orthorhombic B1 Ga5 P4 Sb2 (Pmm2, orthorhombic) was studied in PET-OMat-S (machine-learned potential), where its compression modulus equals 65 GPa. Within LDA, tetragonal Pb1 S1 (I4/mmm, tetragonal) is found to have a compression modulus of 66 GPa. Experimentally, Pb1 S1 (Fm-3m) has a bulk modulus of 52.9 GPa. Within PET-OMat-S (machine-learned potential), tetragonal Au2 Ni1 Pd4 Pt1 (I4/mmm, tetragonal) is found to have a compression modulus of 166 GPa. orthorhombic Ga1 Sc1 Zn2 (Cmcm, orthorhombic) was studied in PET-OMat-S (machine-learned potential), where its compression modulus equals 80 GPa. rhombohedral Co8 Sc1 Zr3 (R3m, rhombohedral) was studied in MACE-MPA-0 (machine-learned potential), where its compression modulus equals 159 GPa. hexagonal Al1 Co1 Fe1 (P6_3/mmc, hexagonal) was studied in MACE-MPA-0 (machine-learned potential), where its compression modulus equals 176 GPa. Within PBEsol, TaV3O8 (R-3) is found to have a compression modulus of 271 GPa. Within PET-OMAD-S (machine-learned potential), Ti2ZrSiGe5 (C2) is found to have a compression modulus of 117 GPa. monoclinic Ag3 O1 P1 Te3 (Cm, monoclinic) was studied in MACE-MPA-0 (machine-learned potential), where its compression modulus equals 26 GPa. Within PET-MAD-S 1.6 (machine-learned potential), orthorhombic ordered MgSe0.25S0.25Te0.5 (Ama2, orthorhombic) is found to have a compression modulus of 43 GPa. hexagonal Sn1 Zr2 (P6_3/mmc, hexagonal) was studied in r2SCAN, where its compression modulus equals 113 GPa. Within r2SCAN, orthorhombic Br1 Cu3 I2 (Imm2, orthorhombic) is found to have a compression modulus of 45 GPa. Within PBEsol, orthorhombic Bi2 Ca4 O2 Sr1 (Pmm2, orthorhombic) is found to have a compression modulus of 52 GPa. Within PET-OMAD-S (machine-learned potential), trigonal ordered Cd0.75Hg0.25Se0.625Te0.375 (P3m1, trigonal) is found to have a compression modulus of 46 GPa. Within MACE-MPA-0+D3(BJ) (machine-learned potential), rhombohedral ordered AuAl0.5Ga0.5O2 (R-3m, rhombohedral) (keeping the Ag2AlGaO4 lattice) is found to have a compression modulus of 162 GPa. tetragonal Nb3 Ru5 Ti2 (P4/mmm, tetragonal) was studied in PET-OMat-S (machine-learned potential), where its compression modulus equals 218 GPa.